Simulation summary

Compound  Case  Functional  Be effective coordination number  d$_{mean}$(Be), bond length [Å]  Hf effective coordination number  d$_{mean}$(Hf), bond length [Å]  Zr effective coordination number  d$_{mean}$(Zr), bond length [Å]
antipolar orthorhombic (Pbca) Hf0.5Zr0.5O2 with Be on 3.12% of the cation sites and compensating vacancies on 1.56% of the O sites  clamped to the polar phase's (111) plane at -2% biaxial strain, in its own lowest orientation, one quasi-random Zr16Hf15BeO63 cell  r2SCAN+rVV10  3.0  1.578  6.7  2.117  6.7  2.136